Simulation summary

r²SCAN gives a (001)-oriented SrIrIn6 surface (space group Pmma, No. 51) (terminated by In over Sr) a workfunction of 3.88 eV. r2SCAN+rVV10 gives ordered MgI1.5Cl0.5 (space group C2/m, No. 12) an average volume per atom of 32.7 Å^3/atom. r2SCAN+U gives the (111) surface of Sr2CrNbO6 (space group Fm-3m) (ending in half a plane of Cr over SrO3) a local magnetic moment of the topmost Cr atoms of 2.02 Bohr magnetons. r²SCAN gives a random alloy of Sc2S2.65Se0.35 (space group Fddd) an average volume per atom of 21.7 Å^3/atom.